crystal, space group, functional, CIELAB lightness L*, a* value, b*, C* (CIELAB color)
orthorhombic AlLaMgPt, Amm2, DFT (r2SCAN), 80, -1, 1, 1
orthorhombic Ag2Al3Au8, Cmmm, DFT (r2SCAN), 88, 2, 5, 6
KBa2Bi2O7, I4mm, DFT (r2SCAN), 40, 25, -4, 26
Nb2Pd3, I4/mmm, DFT (r2SCAN), 83, 1, 9, 9
tetragonal Mg3Sr4, I4/mmm, DFT (r2SCAN), 86, -1, 6, 6
tetragonal Al4Ir3La2Pt, P-4m2, DFT (r2SCAN), 76, 2, -6, 6
hexagonal CGd2I, P63/mmc, DFT (r2SCAN), 57, 3, -9, 10
hexagonal Al3CuIrNiZr3, P-6, DFT (r2SCAN), 81, -3, 8, 9